Calculated properties

## hydroxylated m-HfO₂(1̄11) termination (per nm²: 2.3 terminal OH, 2.3 μ-OH, 2.3 H₂O), F atom (bonded to 2 Hf of the surface) of reacted XeF2 (split into Xe (with no bond to the surface) and 2 × F (on Hf)), adsorbed at a surface density of 0.76 × 10¹⁴ per cm²
HSE06 ΔSCF on r2SCAN+rVV10 geometries results
remark: its lab check passed, but had no case like this; other products may be lower
F 1s core ionization energy (relative to the vacuum level of the surface with no adsorbate, calibrated using one experimental peak): 689.52 eV